CsRb₂BiF₆ (R3, no. 146) by r2SCAN+D3(BJ)-ATM → static dielectric constant 6.4